Computed values

r2SCAN with semicore states run on InGaZnO4 (amorphous, quench rate = 3 K/ps), In atom (bonded to 6 O at 2.09 to 2.22 Å), defect-free, melt-quenched sample 8 (remark: such values missed their lab check, which had only other elements; a learned potential made the glass) finished: indium-115 quadrupolar coupling C_Q = -167 MHz
DFT-r2SCAN run on amorphous In-Ga-Zn-O (In:Ga:Zn = 1:3:2), In atom (with a share of the trapped electrons; neighbours O at 2.13, 2.17 and 2.17 Å; nearest metal Ga at 2.63 Å; 3.52 Å from the defect) at interstitial H (charge -1; as a hydroxyl; nearest metals Zn at 2.6 Å, Ga at 2.6 Å, Ga at 2.7 Å, In at 3.3 Å and In at 3.3 Å) (remark: such values missed their lab check, which had only other elements; a learned potential made the glass; metals trap two of the electrons, and in HSE06 such forms are almost never as stable as charge +1) finished: indium-115 quadrupolar coupling C_Q = -337 MHz, electric field gradient asymmetry parameter = 0.76
HSE06 on r2SCAN geometries run on amorphous In-Ga-Zn-O (In:Ga:Zn = 4:1:1), In atom (bonded to 6 O; 3.77 Å from the defect) at an O vacancy holding one H (charge +1; as H on metal; the missing O was bonded to 2 In and 2 Ga; nearest metals Ga at 1.8 Å, Ga at 2.0 Å, In at 2.3 Å, In at 2.4 Å and Ga at 3.4 Å) (remark: such values missed their lab check, which had only other elements; a learned potential made the glass) finished: indium-115 quadrupolar coupling C_Q = -200 MHz
LAK on r2SCAN geometries run on amorphous In-Ga-Zn-O (In:Ga:Zn = 10:1:1), In atom (bonded to 6 O; to 5 O without the defect; 3.97 Å from the defect) at interstitial H (charge -1; as a hydroxyl; nearest metals In at 2.4 Å, In at 2.5 Å, In at 2.6 Å, In at 2.7 Å and In at 2.9 Å) (remark: such values missed their lab check, which had only other elements; a learned potential made the glass; the structure isn't a minimum in HSE06; it may ionize in a larger cell; metals trap two of the electrons, and in HSE06 such forms are almost never as stable as charge +1; includes a lasting rearrangement of the glass) finished: indium-115 quadrupolar coupling C_Q = 125 MHz
DFT-r2SCAN run on amorphous In-Ga-Zn-O (In:Ga:Zn = 3:1:1), In atom (with a share of the trapped electrons; neighbours O at 2.04, 2.06, 2.17 and 2.36 Å; nearest metal Ga at 2.66 Å; 1.77 Å from the defect) at an O vacancy (charge 0; the missing O was bonded to 3 In and 1 Ga; nearest metals Ga at 1.6 Å, In at 1.8 Å, In at 2.4 Å, In at 2.7 Å and In at 3.4 Å) (remark: such values missed their lab check, which had only other elements; a learned potential made the glass) finished: indium-115 quadrupolar coupling C_Q = -226 MHz, electric field gradient asymmetry parameter = 0.60
LAK on r2SCAN geometries run on amorphous In2O3 (a-In2O3), In atom (bonded to 5 O; to 6 O without the defect; 2.69 Å from the defect) at an O vacancy (charge +2; the missing O was bonded to 3 In; nearest metals In at 2.5 Å, In at 2.7 Å, In at 2.8 Å, In at 2.9 Å and In at 3.6 Å) (remark: such values missed their lab check, which had only other elements; a learned potential made the glass) finished: indium-115 quadrupolar coupling C_Q = 304 MHz
DFT-r2SCAN run on amorphous In-Ga-Zn oxide (In:Ga:Zn = 2:1:1), In atom (bonded to 6 O at 2.09 to 2.45 Å), defect-free, quenched sample 5 (remark: such values missed their lab check, which had only other elements; a learned potential made the glass) finished: indium-115 quadrupolar coupling C_Q = -185 MHz, electric field gradient asymmetry parameter = 0.75
LAK on r2SCAN geometries run on amorphous In-Ga-Zn-O (In:Ga:Zn = 5:1:3), In atom (bonded to 5 O; 3.61 Å from the defect) at interstitial H (charge -1; as H on metal; nearest metals Zn at 1.7 Å, In at 1.9 Å, In at 2.9 Å, Zn at 3.1 Å and In at 3.5 Å) (remark: such values missed their lab check, which had only other elements; a learned potential made the glass; usually not the lowest form at this charge; includes a lasting rearrangement of the glass; the sign means little, as η is near 1) finished: indium-115 quadrupolar coupling C_Q = 69 MHz
DFT-r2SCAN run on amorphous oxide of In and Zn in the atomic ratio 1:1, In atom (bonded to 6 O; 3.24 Å from the defect) at interstitial H (charge -1; as H on metal; nearest metals Zn at 1.6 Å, Zn at 1.8 Å, In at 2.6 Å, In at 2.8 Å and Zn at 3.2 Å) (remark: such values missed their lab check, which had only other elements; a learned potential made the glass; usually not the lowest form at this charge; includes a lasting rearrangement of the glass) finished: indium-115 quadrupolar coupling C_Q = 257 MHz, electric field gradient asymmetry parameter = 0.88
DFT-r2SCAN run on amorphous oxide of In and Ga in the atomic ratio 3:1, In atom (bonded to 6 O; 2.81 Å from the defect) at an O vacancy holding two H (charge 0; as two H on metals; the missing O was bonded to 1 In and 2 Ga; nearest metals Ga at 1.9 Å, Ga at 2.0 Å, In at 2.3 Å, In at 3.2 Å and Ga at 3.2 Å) (remark: such values missed their lab check, which had only other elements; a learned potential made the glass) finished: indium-115 quadrupolar coupling C_Q = -306 MHz, electric field gradient asymmetry parameter = 0.02
DFT-r2SCAN run on amorphous In-Ga-Zn-O (In:Ga:Zn = 3:1:2), In atom (bonded to 5 O at 2.10 to 2.13 Å), defect-free, melt-quenched sample 4 (remark: such values missed their lab check, which had only other elements; a learned potential made the glass) finished: indium-115 quadrupolar coupling C_Q = 311 MHz, electric field gradient asymmetry parameter = 0.12
LAK on r2SCAN geometries run on amorphous oxide of In and Ga in the atomic ratio 1:1, In atom (bonded to 5 O; 3.21 Å from the defect) at interstitial H (charge +1; as a hydroxyl; nearest metals Ga at 2.4 Å, In at 2.6 Å, In at 2.6 Å, In at 2.9 Å and In at 3.2 Å) (remark: such values missed their lab check, which had only other elements; a learned potential made the glass) finished: indium-115 quadrupolar coupling C_Q = -172 MHz
LAK on r2SCAN geometries run on amorphous In-Ga-Zn oxide (In:Ga:Zn = 4:2:3), In atom (with a share of the trapped electrons; neighbours O at 2.16, 2.18, 2.24, 2.25 and 2.28 Å; nearest metal In at 2.80 Å; 4.8 Å from the defect) at interstitial H (charge -1; as a hydroxyl; nearest metals In at 2.6 Å, In at 2.7 Å, In at 2.8 Å, In at 2.8 Å and Zn at 3.1 Å) (remark: such values missed their lab check, which had only other elements; a learned potential made the glass; it may ionize in a larger cell; metals trap two of the electrons, and in HSE06 such forms are almost never as stable as charge +1; includes a lasting rearrangement of the glass) finished: indium-115 quadrupolar coupling C_Q = -136 MHz, electric field gradient asymmetry parameter = 0.39
LAK on r2SCAN geometries run on amorphous In-Ga-Zn-O (In:Ga:Zn = 1:1:2), In atom (bonded to 6 O; 3.65 Å from the defect) at an O vacancy (charge +2; the missing O was bonded to 1 In and 3 Zn; nearest metals In at 2.1 Å, Zn at 2.3 Å, Zn at 2.5 Å, Zn at 2.8 Å and Ga at 3.4 Å) (remark: such values missed their lab check, which had only other elements; a learned potential made the glass) finished: indium-115 quadrupolar coupling C_Q = -286 MHz